crystal	space group	method	ΔH_f [eV/atom]
Ag5Cu4	P31m, #157	PET-OMat-S (machine-learned potential)	0.10